First-principles data

Compound & Case & Method & Remark & Result \\
\hline
alpha-Al2O3(1-102) bearing 4.1 terminal OH/nm² and 4.1 bridging OH/nm² & etch step *Al + *OH + HF(g) → *Al-F + H2O(g) (HF turning OH into H2O), supercell cross-section 1.22 nm² & HSE06-D3(BJ)//r2SCAN+rVV10 & not checked against measurements; a better way to the gas may need less & desorption energy of the gas-phase product 1.73 eV \\
reaction RhCp(CO)2* → RhCp(CO)* + CO* on Rh(211) precovered with 7.9 NH per nm² & cell cross-section 1.78 nm^2 & harmonic transition-state theory on RPBE//rev-vdW-DF2 & an adsorbate's ring lies on the surface, and has nearly left its metal; the barrier may be too high, as the path starts above the reactants' lowest state; may be too fast, as any rise to the separated fragments isn't counted & log10(k_f/s⁻¹) at 200 °C 5.0; log10(k_f/s⁻¹) at 300 °C 6.3; log10(k_f/s⁻¹) at 400 °C 7.3 \\
amorphous-phase TiO2 & one triplet O2 molecule & rev-vdW-DF2 on r2SCAN+rVV10 geometries & not checked against measurements; a learned potential made the glass; the search can miss sites where the gas takes an electron or reacts; in some cells what the saddle joins is unconfirmed, or the gas is partly an ion, which semilocal DFT favours, or some of the gas's spin passes to the glass, or the barrier is only a lower bound for its path, or a lower path may be missing, or the top is approximate, as no saddle converged & median of E_TS − E_gas for permeation over 5 cells (TS: highest point of the easiest path through the glass, gas: free-gas reference state) 3.15 eV; median of E_TS − E_min for diffusion over 5 cells (TS: highest point of the easiest path through the glass, min: lowest-energy site) 2.34 eV \\
the reaction Ru(CH3C(CH2)CH3)Cl(CO)3* → RuCl(CO)3* + CH3C(CH2)CH3* on Al/Ru-terminated RuAl(110) & - & rev-vdW-DF2 & this method puts whole depositions too far uphill; a ligand is bound by another atom than usual & energy change of the surface reaction, each species adsorbed on its own -0.26 eV \\